Calculated properties

| formula | space group | system | functional | remark | result |
|---|---|---|---|---|---|
| MgCd<sub>2</sub>Te<sub>3</sub> (magnesium cadmium telluride) | P-3m1 | - | PBEsol | - | density of electronic states g(E) within roughly 0.2 eV on either side of the Fermi level 0.368 states/eV per atom; VRH shear modulus G 22.88 GPa; Young's modulus (Voigt–Reuss–Hill average) 60.12 GPa; elastic constant C<sub>11</sub> 83.06 GPa; elastic constant C<sub>12</sub> 36.63 GPa; elastic constant C<sub>13</sub> 41.94 GPa |
| Zr3CoZn2 | P4/mmm | - | r2SCAN | not the ground state; doubtful | ΔH<sub>f</sub> -0.25 eV/atom |
| Br<sub>2</sub>HY | P6<sub>3</sub>/mmc | - | HSE06+D3(BJ) | - | ΔH<sub>f</sub> -1.91 eV/atom |
| Y-Cu-Al compound YCu<sub>2</sub>Al<sub>3</sub> | P6/mmm | - | PET-OMAD-S (machine-learned potential) | - | elastic constant C<sub>44</sub> 70.10 GPa; polycrystalline Poisson's ratio ν (Hill average) 0.214; longitudinal sound velocity v<sub>l</sub> (polycrystalline) 6.035 km/s; shear sound speed (polycrystalline) 3.639 km/s; Debye temperature from elastic constants 472.9 K |
| Cd<sub>4</sub>P<sub>2</sub>RbSb | R-3m | lattice fixed to that of RbCd<sub>4</sub>P<sub>2</sub>As | r2SCAN | - | calculated smallest valence-to-conduction band gap at the same k-point 0.277 eV |
| Mn-Co compound MnCo | Pmma | - | r2SCAN | doubtful | volume 12.1 Å3/atom |
| ordered Mg<sub>0.4</sub>Cd<sub>0.4</sub>Zn<sub>0.2</sub>S | Cm | - | r2SCAN | - | ΔH<sub>f</sub> -1.19 eV/atom |
| Zr5SiN8 | R-3m | - | r2SCAN | - | calculated E<sub>g</sub> 1.10 eV |
| LiSn<sub>2</sub>I<sub>5</sub> (lithium tin iodide) | C2 | - | SevenNet-0 (machine-learned potential) | - | ΔH<sub>f</sub> -0.82 eV/atom |
| ordered In<sub>0.5</sub>Ga<sub>0.5</sub>AlO<sub>3</sub> | R-3 | uniaxially strained by +0.5% along [0001] | HSE06+BSE | - | index of refraction n at a wavelength of 589 nm accounting for electron-hole attraction 1.954 |
| ordered WSi<sub>0.75</sub>Ge<sub>1.25</sub> | Imm2 | 5 GPa | PBEsol | - | min. optical phonon freq. at Γ (imag. as negative) 125.3 cm-1 |
| Ge<sub>4</sub>Pb<sub>3</sub>Si | Amm2 | - | r2SCAN | - | density of electronic states g(E) within roughly 0.2 eV on either side of the Fermi level 0.149 states/eV per atom |